Computed values

Within DFT-r2SCAN, RhIrIn2 [P4/mmm] is found to have a Rh 4d PDOS at EF (states/eV/Rh atom) of 0.71, an Ir 5d PDOS at EF (states/eV/Ir atom) of 0.52, an In 5s PDOS at EF (states/eV/In atom) of 0.021 and an In 5p PDOS at EF (states/eV/In atom) of 0.16.
Within DFT-r2SCAN, AgZn2In [Cm] is found to have an Ag 4d PDOS at EF (states/eV/Ag atom) of 0.043, a Zn 3d PDOS at EF (states/eV/Zn atom) of 0.006, an In 5s PDOS at EF (states/eV/In atom) of 0.082 and an In 5p PDOS at EF (states/eV/In atom) of 0.43.
Within DFT-r2SCAN, BaCu2Si2 [I4/mmm] is found to have a Ba 5d PDOS at EF (states/eV/Ba atom) of 0.45, a Cu 3d PDOS at EF (states/eV/Cu atom) of 0.14 and a Si 3p PDOS at EF (states/eV/Si atom) of 0.50.
Within DFT-r2SCAN, Sr3Ag4Sn4 [Immm] is found to have a Sr 4d PDOS at EF (states/eV/Sr atom) of 0.47, an Ag 4d PDOS at EF (states/eV/Ag atom) of 0.066, a Sn 5s PDOS at EF (states/eV/Sn atom) of 0.052 and a Sn 5p PDOS at EF (states/eV/Sn atom) of 0.67.